Simulation summary

crystal	space group	method	volume per atom [Å³ per atom]
Mn3Nb2Ti	#123	PET-OMat-S (machine-learned potential)	14.1